Q: What does r²SCAN+rVV10 give for amorphous SiBYO$_x$N$_y$ (Si:B:Y = 65:29:6, O:N = 62:38) (remark: a learned potential made the glass)?
A: The harmonic phonon specific heat at 100 K is 0.222 J/g·K, the harmonic phonon specific heat at 150 K is 0.367 J/g·K, the harmonic phonon specific heat at 200 K is 0.496 J/g·K, the harmonic phonon specific heat at 250 K is 0.609 J/g·K, the harmonic phonon specific heat at 300 K is 0.705 J/g·K and the harmonic phonon specific heat at 400 K is 0.855 J/g·K.

Task: estimate the r²SCAN+rVV10 result for amorphous In$_{0.78}$Ga$_{0.17}$Sn$_{0.05}$O$_{1.52}$ (remark: a learned potential made the glass).
Answer: dens. 6.68 g/cm³

Task: estimate the r²SCAN+rVV10 result for amorphous Sn$_{0.65}$Ga$_{0.35}$O$_{1.825}$ (remark: a learned potential made the glass).
Answer: k$_{min}$(300 K) in the Cahill-Pohl model 1.0 W/(m K), Cahill–Pohl κ$_{min}$(T → ∞) 1.2 W/(m K), compressional wave velocity 5.42 km s⁻¹ and transverse sound velocity 2.83 km s⁻¹

Task: estimate the r²SCAN+rVV10 result for amorphous Zn71Ga15In14 oxide (remark: a learned potential made the glass).
Answer: average Born effective charge of Ga 2.82 e, average Born effective charge of In 3.13 e, average Born effective charge of O -2.05 e and average Born effective charge of Zn 2.09 e